Calculated properties

Formula; Case; Functional; Remark; Result
gaseous MoF4Cl⁻; triplet, anion of: chlorotetrafluoromolybdenum; PBE0-D3(BJ)//ωB97X-D3(BJ); the singlet is spin-contaminated, so the true gap is probably about twice this; triplet-to-singlet electronic energy change 0.39 eV
the reaction CH3CH(CH3)NH* → CH3CH(CH3)N* + H* on Si-terminated CoSi2(111); -; harmonic transition-state theory on rev-vdW-DF2; this method missed its lab check on barriers; "log10 of the rate constant of the forward reaction in s⁻¹ at 200 °C -0.6; log10 of the rate constant of the forward reaction in s⁻¹ at 300 °C 1.9; log10 of the rate constant of the forward reaction in s⁻¹ at 400 °C 3.6; lg(k_rev/s⁻¹) at 300 °C, site-normalised, unit coverages 6.8"